Computed values

Task: estimate the HISS result for Si on Hf's site near the interface of HfO2/SiO2 on Si(001) (0.2 Å inside a-SiO<sub>2</sub>, from interface 3, the second interface of SiO<sub>2</sub> with HfO<sub>2</sub>, at a 6-fold O-coordinated site) (remark: one site in one model; shallow levels aren't counted).
Answer: equilibrium charge state for any Fermi level position in the Si gap 0.00 e

Q: What does HISS give for interstitial O near the Si(110)/SiO<sub>2</sub> interface (1.7 Å on the Si side of interface 1, coordinated by 2 Si at charge 0 and by 2 Si at charge -2) (remark: one site in one model; shallow levels aren't counted; the defect moves or rebonds away from this site)?
A: The equilibrium charge state for any Fermi level position in the Si gap is 0.00 e.

Q: What does HISS give for Si on Hf's site near the interface of HfO2 on Si(001) (6.2 Å inside the a-HfO<sub>2</sub> layer, measured from interface 2 at the lower Si (001) face, site with 6 O neighbours) (remark: one site in one model; shallow levels aren't counted; includes a wider rearrangement of the stack)?
A: The equilibrium charge state for any Fermi level position in the Si gap is 0.00 e.

Task: estimate the HSE06 result for a complex of added H and an N dangling bond (two Si nearest neighbors) in the vicinity of the Si<sub>3</sub>N<sub>4</sub>/Si(001) interface (d<sub>int</sub> = 0.6 Å (in Si, from interface #1)) (remark: one site in one model; shallow levels aren't counted; a lower structure may be missing).
Answer: equilibrium charge state for any Fermi level position in the Si gap 0.00 e